Calculated properties

* gallium mononitride, vacancy-manganese pair (V_Ga–Mn_Ga), charge 0, spin 5/2, about Cs symmetry, nucleus: Ga with 4 N at 1.93 to 1.95 Å, 4.51 Å from the atom with the most spin, mean of 2 alike: PBEsol on HSE06 geometries (remark: may be spin-contaminated; not a gapped ground state in this method) ⁶⁹Ga quadrupole coupling constant 10.2 MHz, atomic spin population (Voronoi partitioning) -0.001 electrons
* baddeleyite-type hafnium(IV) oxide, tungsten-carbon pair (W_Hf–C_O), charge -2, spin 1, on the O site with 4 Hf at a mean 2.20 Å, about C1 symmetry, nucleus: W with 1 C at 2.04 Å and 6 O at 2.07 to 2.23 Å, part of the defect and with the most spin: r²SCAN on HSE06 geometries atomic spin population (Voronoi partitioning) 1.336 electrons
* a-In–Ga–Zn–O with cation ratio In:Ga:Zn = 3:2:1, In atom (bonded to 5 O; 3.59 Å from the defect) at interstitial H (charge +1; as a hydroxyl; nearest metals Ga at 2.4 Å, In at 2.5 Å, In at 2.8 Å, In at 2.9 Å and In at 3.0 Å): r²SCAN (remark: not checked against measurements; a learned potential made the glass; without the cell's charged background, about 0.2 eV higher per unit of positive charge; with the core hole its sign may differ) initial-state In 1s core-level shift (CLS) from the mean In binding energy in the defect-free film 0.34 eV, In 1s binding energy shift without final-state effects, relative to the same atom in the absence of the defect 0.09 eV
* O vacancy in the near-interface region of Al-doped HfO2/SiO2 on Si(001), 0.8 Å into the amorphous SiO2 from interface 2, the first interface of SiO2 with HfO2, total charge 0, reaction: Si-Si + H2 → Si-H + H-Si: r²SCAN (remark: one path at one site in one model; may include a change elsewhere in the stack; only H's modes are counted; not checked against measurements) vibrational zero-point term in the forward activation barrier for ¹H 0.022 eV, ΔZPE of the forward barrier for D 0.015 eV, zero-point energy correction to the reverse barrier for hydrogen -0.115 eV, ZPE(transition state) − ZPE(final state) for deuterium -0.081 eV, change in reaction energy due to zero-point energy, for hydrogen 0.136 eV, ZPE correction to the reaction energy (D) 0.096 eV
* solid Al(C8H7F3NO2)3 (C8H7F3NO2 has SMILES Cc1nc(C=C([O-])C(F)(F)F)oc1C), crystalline molecular solid, Pbca phase, Z = 8 per primitive cell: r²SCAN+rVV10//rev-vdW-DF2 (remark: the same calculation in rev-vdW-DF2 missed its lab check on differences between like compounds) ΔE_sub (static, no vibrations) 174.5 kJ mol⁻¹, enthalpy of sublimation at 298 K, estimated as the static sublimation energy minus 2RT 169.5 kJ mol⁻¹
* the reaction Zr(N(CH3)2)2* → Zr(CH3NCH2)(N(CH3)2)* + H* on Al-terminated D023-ZrAl3(110): optB88-vdW//rev-vdW-DF2 (remark: the same calculation in rev-vdW-DF2 missed its lab check; the barrier may be too low, as DFT didn't follow the whole path) E_a from the adsorbed reactant 0.60 eV
* amorphous In-Zn oxide (In:Zn = 1:1), O atom (bonded to 3 In and 1 Zn; 2.61 Å from the defect) at an O vacancy holding one H (charge -1; as H on metal; the missing O was bonded to 1 In and 3 Zn; nearest metals Zn at 2.2 Å, Zn at 2.2 Å, Zn at 2.2 Å, In at 2.3 Å and Zn at 2.7 Å): LAK on r²SCAN geometries (remark: such values missed their lab check; a learned potential made the glass; it may ionize in a larger cell; metals trap two of the electrons, and in HSE06 such forms are almost never as stable as charge +1) ¹⁷O QCC (C_Q) 3.18 MHz
* reaction Ru(acac)2(CO)2* + O* → Ru(acac)(CO)2* + CH3C(O)2CHC(CH3)O* on Ru(0001) precovered with 5.0 O per nm², 1.59 nm² cell, acac: acetylacetonate: optB88-vdW//rev-vdW-DF2 (remark: the same calculation in rev-vdW-DF2 missed its lab check on clean surfaces' barriers; a lower path, on which other bonds change too, may exist; only an estimate, as no saddle converged) E_a relative to separately adsorbed reactants 1.18 eV
* free-standing Hf0.5Zr0.5O2 slab (parent phase: tetragonal P42/nmc, orientation: (001), cation layers: 6), indices in the a, b, c = 3.6, 3.6, 5.2 Å setting, Hf/Zr alternating plane by plane, after adsorption of 1 HF per side per 26 Å² cell: PBEsol on r²SCAN+rVV10 geometries (remark: not checked against measurements; the film left that phase as it relaxed, and what it became depends on the search; sensitive to the arrangement of H) vacuum-level difference ΔE_vac between the two sides (absolute value) 0.12 eV
* one bromine atom introduced into the amorphous Ti37Al27C36 structure, in one cell, at the most stable site, with nearby atoms Al 2.47, Al 2.76, Ti 2.77, Ti 2.77, Ti 2.87 Å away: r²SCAN (remark: a most stable site has a host atom moved to another place, and a lower one may have been missed; a learned potential made the glass) Br Bader charge -0.93 e, approximate volume change per added Br atom 22.7 Å³, maximum host-atom displacement d_max (found for aluminum) 2.60 Å
* clean Ge(100)-p(2×2) surface with asymmetric dimers, O atom (bonded to C, and to Ge of the surface; accepting an H bond from O) of intact adsorbed hexafluoroacetylacetone (enol), surface coverage 0.78 nm⁻²: r²SCAN ΔSCF on r²SCAN+rVV10 geometries (remark: its lab check passed, but had no case like this) E_B(O 1s) (adsorbate-free surface E_vac = 0, calibrated to one experimental line) 536.53 eV
* elemental silicon [No. 227], substitutional Mn on the Si site at the 30° Shockley partial dislocation, Burgers vector 1/6⟨112⟩, line along ⟨110⟩, glide plane (111), core structure: glide set, with its core atoms paired along the line, one defect per 15.4 Å of line: HSE06 on r²SCAN geometries (remark: the same calculation in r2SCAN missed its lab check) segregation energy from the bulk (charge state 0) to the dislocation core (charge state -1), Fermi level at mid-gap, sign chosen so that positive means attraction 1.12 eV, binding energy to the dislocation in charge state 0 (positive = attractive) 1.04 eV, binding energy to the dislocation in charge state -1 (positive = attractive) 1.16 eV
* atomic H adsorbed on Ru/Si-terminated CsCl-type RuSi(110) precovered with 14.4 Si per nm², simulation cell of 0.97 nm² in the surface plane: RPBE//rev-vdW-DF2 (remark: the same calculation in rev-vdW-DF2 missed its lab check on clean surfaces; the surface itself rearranges) formation energy with H2(g) as the reference state -0.20 eV, coverage-induced change in adsorption energy from the clean surface (positive if weaker) -0.10 eV
* hexagonal 2H-MoS2 (P63/mmc) with Mo sites 3.12% occupied by Nb (5.8×10²⁰ dopants/cm³), bulk layered material, ordered neutral dopants, lattice constants fixed at pristine r2SCAN+rVV10 values, SOC neglected: r²SCAN on r²SCAN+rVV10 geometries (remark: not checked against measurements) impurity potential seen by holes 0.48 eV from E_V at a crystal momentum transfer of 0.57 Å⁻¹ (rms matrix element × V_cell) 84 eV Å³
* amorphous Ga-Zn-O with Ga:Zn = 2:1, O atom (bonded to 2 Ga and 2 Zn; 3.80 Å from the defect) at an O vacancy (charge +2; the missing O was bonded to 2 Ga and 1 Zn; nearest metals Zn at 1.9 Å, Ga at 2.5 Å, Ga at 2.8 Å, Ga at 2.8 Å and Ga at 3.2 Å): r²SCAN (remark: not checked against measurements; a learned potential made the glass; without the cell's charged background, about 0.2 eV higher per unit of positive charge; with the core hole its sign may differ) initial-state O 1s core-level shift (CLS) from the mean O binding energy in the defect-free film 0.51 eV, O 1s binding energy shift without final-state effects, relative to the same atom in the absence of the defect 0.18 eV
* second TS in the aqueous Al-Sb bond-breaking reaction between H3PO4 and the Al(OH)2(H2O)-SbH2 cluster model of AlSb, 3 further explicit waters, etchant at 1 mol/L, a path on which the metal first binds the new group; at this point: Al-Sb breaks: B3LYP-D4/C-PCM modulus of the imaginary frequency ω_i 100 cm⁻¹
* zirconium boride [No. 191], fluorine interstitial (F_i), most favorable position, F surrounded by 3 Zr and 8 B atoms, with respect to F in gaseous F2: RPBE on rescaled r²SCAN geometries (remark: not checked against measurements) solution energy without ZPE correction 3.25 eV, energy of dissolution (r2SCAN ZPVE included) 3.32 eV
* *MoOF4 → *MoOF3 + *F on Mo(110) predosed with boron to 23.2 atoms nm⁻², simulation cell of 1.12 nm² in the surface plane: harmonic transition-state theory on r²SCAN+rVV10//rev-vdW-DF2 (remark: the same calculation in rev-vdW-DF2 missed its lab check on clean surfaces' barriers; DFT didn't follow the whole path; may be too fast, as any rise to the separated fragments isn't counted) 200 °C forward rate constant, log10(k/s⁻¹) 10.7, 300 °C forward rate constant, log10(k/s⁻¹) 11.0, 400 °C forward rate constant, log10(k/s⁻¹) 11.2, base-10 logarithm of the reactive sticking coefficient at 300 °C 0.0
* aluminium nitride, carbon-beryllium pair (C_N–Be_Al), q = +4, point group C1: RPBE at r²SCAN's lattice C–N separation averaged over 2 neighbours of the defect's carbon atom (72-site supercell, single-k-point sampling) 1.406 Å, Be–N separation averaged over 2 neighbours of the defect's beryllium atom (72-site supercell, single-k-point sampling) 1.673 Å
* Hf(NMe2)4 adsorbed on fluorinated wurtzite ZnO(0001), with 5.6 bridging F per nm², coverage 0.92 per nm², intact: r²SCAN+rVV10 (remark: the gap nearly closes, so it's sensitive to the cell and method; the slab has an unscreened polarization field; a bond of the surface opens) surface deformation energy 1.77 eV, adsorbate deformation energy 1.86 eV, adsorbate-surface interaction energy relative to the deformed fragments -7.58 eV, dispersion component of the adsorption energy from the nonlocal correlation functional -1.02 eV
* the second transition state in the aqueous oxidation of the Ge-Si bond of GeH(SiH3)(OH)-SiH3 (a cluster model of SiGe) by H2O2 with NH3, 3 further explicit waters, etchant at 1 mol/L, its parts already together, multistep oxidation; at this point: Ge-O forms, Ge-Si breaks, O-O breaks and 2 H transfers: B3LYP-D4/C-PCM r(Ge–Si_leaving) 2.789 Å, modulus of the imaginary frequency ω_i 405 cm⁻¹, forming Ge–O bond distance 2.663 Å, ∠(incoming group···central atom–leaving group) 37 °
* gaseous SOCl2, name: thionyl chloride: binary-encounter-Bethe (BEB) theory on G0W0 levels//ωB97X-D3(BJ) (remark: not checked against measurements) total electron-impact ionization cross section Q_ion(100 eV) 10.8 Å², total electron-impact ionization cross section Q_ion(200 eV) 8.58 Å², total electron-impact ionization cross section Q_ion(500 eV) 5.03 Å², total electron-impact ionization cross section Q_ion(1000 eV) 3.04 Å²
* Si-site Al substitution at the coincidence interface joining Pnma NiSi(010) to two-layer graphene, a single solute atom per 1.13 nm², 4:21 in-plane cell ratio, misoriented by 12.6°, graphene strained 2.4%/1%: rev-vdW-DF2 (remark: not checked against measurements; an idealized interface, with no sites tried inside the graphene) E_seg,min (from a substitutional site in bulk NiSi, negative if bound) -0.32 eV
* monoclinic zirconium(IV) oxide [No. 14], substitutional chromium on the zirconium site (Cr_Zr), charge -2, spin 2, about C1 symmetry, nucleus: Cr with 4 O at 1.98 to 2.12 Å, part of the defect and with the most spin: HSE (remark: transition-metal guests' couplings missed their lab check; the orbital term is left out, and may be large) smallest-magnitude principal HFCC A_ii(⁵³Cr) 5.53 MHz, middle ⁵³Cr hyperfine tensor eigenvalue (ordered by absolute value) 19.3 MHz, largest-magnitude principal HFCC A_ii(⁵³Cr) 22.8 MHz, core-polarization correction to the Fermi-contact hyperfine coupling of chromium-53 51.8 MHz
* the reaction SiH2Cl2* → SiH2Cl* + Cl* on Si-terminated Mo3Si(110) precovered with 17.7 Mo per nm², 1.35 nm² cell: harmonic transition-state theory on r²SCAN+rVV10//rev-vdW-DF2 (remark: the same calculation in rev-vdW-DF2 missed its lab check on clean surfaces' barriers; an adsorbed state may be short-lived; it may split as it lands; may be too fast, as any rise to the separated fragments isn't counted; a reactant or product has no intact minimum; further bonds break past the saddle) 200 °C forward rate constant, log10(k/s⁻¹) 12.2, 300 °C forward rate constant, log10(k/s⁻¹) 12.3, 400 °C forward rate constant, log10(k/s⁻¹) 12.4
* process HBr + AlCl2(AsH2)(H2O) → AsH3 + AlBrCl2(H2O) in the aqueous phase, 1 M undissociated species in pure water, implicit solvent only: LC-ωPBE-D3(BJ)/SMD//B3LYP-D4 (remark: checked against only a few measurements) ΔG at 25 °C -102.4 kJ mol⁻¹
* surface reaction MoBr4(ads) + SiH3(ads) → MoBr3(ads) + SiH3Br(ads) on Si-terminated Mo5Si3(110): RPBE//rev-vdW-DF2 (remark: close to its periodic image, so may depend on the cell's size) E_a relative to separately adsorbed reactants 1.28 eV
* gaseous SeH(CF3), name: hydrido(trifluoromethyl)selenium: binary-encounter-Bethe (BEB) theory on G0W0 levels//ωB97X-D3(BJ) (remark: not checked against measurements) electron energy at the ionization cross section maximum 92 eV
* reaction RhCl(CO)2* → RhCl(CO)* + CO* on Si-terminated MnP-type RhSi(011) (axes b < a < c) precovered with 12.6 H per nm², simulation cell of 1.58 nm² in the surface plane: optB88-vdW//rev-vdW-DF2 (remark: the same calculation in rev-vdW-DF2 missed its lab check on clean surfaces' barriers; the layer rearranges into a higher form than its reference, and a lower one may exist; it may split as it lands; the barrier may be too high, as the path starts above the reactants' lowest state; the saddle has no imaginary mode on a rigid slab) E_a from the adsorbed reactant 1.38 eV
* a-In–Ga–Zn–O with cation ratio In:Ga:Zn = 1:4:1, Ga atom (bonded to 4 O; 3.49 Å from the defect) at an O vacancy (charge 0; the missing O was bonded to 3 Ga; nearest metals Ga at 2.2 Å, Ga at 2.3 Å, Ga at 2.3 Å, Zn at 2.8 Å and Ga at 3.1 Å): r²SCAN (remark: not checked against measurements; a learned potential made the glass; includes a lasting rearrangement of the glass; with the core hole its sign may differ) initial-state Ga 1s core-level shift (CLS) from the mean Ga binding energy in the defect-free film 0.32 eV, Ga 1s binding energy shift without final-state effects, relative to the same atom in the absence of the defect 0.10 eV
* CHCHCCHCHC on Pt(111): optB88-vdW//rev-vdW-DF2 (remark: the same calculation in rev-vdW-DF2 missed its lab check) formation energy (reference species: CH4(g), H2(g)) 6.20 eV
* Cl-substituted α-Al2O3(1-102) (initially bare, 4.1 O replaced per nm², 2 Cl per replaced O), removal of one surface atom as AlCl3(g), lateral cell area of 1.22 nm²: r²SCAN+rVV10 (remark: not checked against measurements; a rebuilt layer, which a real surface needn't reach; an upper bound) removal energy at the easiest site found, with any ligands taken from the surface 3.81 eV